First-principles data

ScInCS in P3m1 by GGA-PBEsol -> calculated widest gap in the density of states around EF 0.971 eV, calculated energy separation between the highest filled and lowest empty states 0.971 eV
BiCuSeO in P4/nmm by GGA-PBEsol -> calculated minimum direct band gap 0.240 eV
In3P2As in Imm2, (100) surface, 6.3 Å film by PBE0 -> VBM depth below vacuum 5.85 eV
AgFeAs in P4/nmm, (001) slab, slab thickness = 18.3 Å by GGA-PBE (remark: doubtful) -> mean NN distance 2.472 Å, film thickness (nucleus to nucleus) 16.18 Å, smallest interatomic separation 2.354 Å
TiTaN2 in P-3m1, (10-10) surface, 12.7 Å film by r²SCAN+SOC -> electronic density of states near the Fermi level (within about 0.2 eV) 0.572 states/eV per atom
C54 TiGe2 in Fddd by optB88-vdW (remark: doubtful: it includes the strain energy of another functional's geometry) -> heat of formation -0.27 eV per atom
ScAg, (110) film, about 10 Å thick, with La for the outermost Sc by GGA-PBEsol -> electronic density of states near the Fermi level (within about 0.2 eV) 1.163 states/eV per atom
ZnAuGe2 in Pmn2_1 by r²SCAN -> calculated energy gap 0.00 eV
AuTl2 in I4/mcm by optB88-vdW -> calculated energy gap 0.00 eV; vs measured: band gap 0 eV (CuAl2 type (C16), metastable, a metal, no gap)
Cu3Sn in P6_3/mmc, (0001) slab, slab thickness = 4.2 Å by GGA-PBEsol -> surface energy 1.12 J m-2
SiC in P3m1 by r²SCAN0 -> calculated widest gap in the density of states around EF 3.618 eV, calculated energy separation between the highest filled and lowest empty states 3.618 eV; vs measured: SiC (4H, P63mc): band gap 3.23 eV (approximate)
LiAl3 in I4/mmm by PW91 -> electronic density of states near the Fermi level (within about 0.2 eV) 0.331 states/eV per atom, average vF 11.09 10⁵ m/s